Computed values

## Nb6V3O11 (space group C2, No. 5)
r2SCAN+U results
K0: 173 GPa

## Ti2TaGaH (space group P4/mmm, No. 123)
r2SCAN meta-GGA results
K0: 151 GPa

## Zn12GaAl3Sb8Te10 (space group P1, No. 1)
r2SCAN+rVV10 results
K0: 51 GPa

## ZnIn4P4Te (space group R3m, No. 160)
r2SCAN meta-GGA results
K0: 43 GPa

## zinc tin diphosphide (ZnSnP2) (space group P-4m2, No. 115)
r2SCAN meta-GGA results
K0: 75 GPa
experiment: ZnSnP2 (chalcopyrite, I-42d): bulk modulus = 69.4 GPa (298 K)

## SrLa2MoO6 (space group P21/c, No. 14)
r2SCAN+U results
K0: 132 GPa

## potassium fluoride (KF) (space group P63/mmc, No. 194)
r2SCAN meta-GGA results
K0: 35 GPa
experiment: KF (Fm-3m): bulk modulus = 30.5 GPa

## MgZr3N (space group Pm-3m, No. 221)
r2SCAN meta-GGA results
K0: 133 GPa

## CHB (space group P4/nmm, No. 129)
r2SCAN+rVV10 results
K0: 74 GPa

## TlSbTeSe (space group R3m, No. 160)
r2SCAN meta-GGA results
K0: 31 GPa

## Cs2NaCu5Se6 (space group P-4m2, No. 115)
r2SCAN meta-GGA results
K0: 49 GPa

## BaEuF4 (space group P21/m)
r2SCAN meta-GGA results
K0: 66 GPa

## HfGeTe (space group P4/nmm, No. 129)
r2SCAN+D4 results
K0: 99 GPa

## BaMg2WN4 (space group P3121, No. 152)
r2SCAN meta-GGA results
K0: 111 GPa

## NdRhSe3 (space group P21/m, No. 11)
r2SCAN meta-GGA results
K0: 75 GPa

## BeCo2S4 (space group Fd-3m, No. 227)
r2SCAN meta-GGA results
K0: 122 GPa